Simulation summary

* triclinic TiTa3(PO4)6 [#1]: r²SCAN+U formation enthalpy -2.8 eV/atom
* Pb2(HF2)F3 [Cmcm]: r²SCAN+rVV10 formation enthalpy -2.3 eV/atom
* tetragonal Pd9PtAu2 [#123]: r²SCAN formation enthalpy 0.0 eV/atom
* NH4CdCl3-type rubidium tin iodide: r²SCAN+rVV10 formation enthalpy -1.0 eV/atom